First-principles data

cubic diamond (C), V_C–N_C center, almost C_3v-symmetric defect with charge -2 by DFT (r2SCAN) => mean separation of the defect's nitrogen atom from 3 neighbouring carbon atoms 1.471 angstrom, net spin magnetic moment 1 μ_B